Formula, Symmetry, Case, Functional, Remark, Result
Dy2O3, Ia-3, B on O's site, DD-RSH-CAM, a further charge may be stable, highest stable charge q 5 e; lowest stable net charge -3 e
fluorite calcium difluoride, -, boron at an interstitial site (B_{i}), HSE06, a lower state may be missing; a further charge may be stable; this method missed its lab check, highest stable charge q 3 e; lowest stable net charge -3 e
ZrO2, P42/nmc, interstitial Mg, DD-RSH-CAM, a lower state may be missing; a further charge may be stable; this method missed its lab check, highest stable charge q 2 e; lowest stable net charge 0.00 e
rhombohedral yttrium oxide fluoride, -, zinc at an interstitial site (Zn_{i}), HSE06, a further charge may be stable; a lower state may be missing; this method missed its lab check, highest stable charge q 2 e; lowest stable net charge 0.00 e
B3 aluminum monophosphide, -, substitutional tantalum on the aluminum site (TaAl), DD-RSH-CAM, -, highest stable charge q 2 e; lowest stable net charge 0.00 e
Pb2ZrTiO6, R3m, Sn on Ti's site, r²SCAN with HSE06 band edges, -, highest stable charge q 1 e; lowest stable net charge 0.00 e
cristobalite-like germanium(IV) selenide, I-42d, substitutional oxygen on the selenium site (OSe), DD-RSH-CAM, a further charge may be stable, highest stable charge q 0.00 e
zinc monoselenide (ZnSe), -, substitutional chromium on the zinc site (CrZn), HSE06, this method missed its lab check, highest stable charge q 1 e; lowest stable net charge -1 e
GeAsSe, Pnna, interstitial H, DD-RSH-CAM, a lower state may be missing; this method missed its lab check, highest stable charge q 1 e; lowest stable net charge -1 e
rhombohedral barium metatitanate, R3m, substitutional carbon on the titanium site (CTi), HSE06, the carriers may be the host's own; a charge may not be stable, highest stable charge q 4 e
sinoite (disilicon dinitride oxide), -, substitutional rhodium on the silicon site (RhSi), r²SCAN with HSE06 band edges, -, highest stable charge q 1 e; lowest stable net charge -4 e
zinc-blende AlAs, F-43m, Br on As's site, r²SCAN with HSE06 band edges, -, highest stable charge q 2 e; lowest stable net charge 0.00 e
β-Ga2O3, C2/m, "Ni on Ga's site, on the 4i site with 6 O neighbours at a mean 2.00 Å", r²SCAN with HSE06 band edges, this method missed its lab check, highest stable charge q 1 e; lowest stable net charge -1 e
ordered Hf0.5Zr0.5O2, Cmmm, hydrogen at an interstitial site (H_{i}), DD-RSH-CAM, a lower state may be missing; the carriers may be the host's own; a further charge may be stable; this method missed its lab check, highest stable charge q 1 e; lowest stable net charge -1 e
indium mononitride (InN), -, substitutional titanium on the indium site (TiIn), DD-RSH-CAM, a further charge may be stable; this method missed its lab check, highest stable charge q 1 e; lowest stable net charge 0.00 e
B-Ta2O5, C2/c, Mo on Ta's site, r²SCAN with HSE06 band edges, -, highest stable charge q 1 e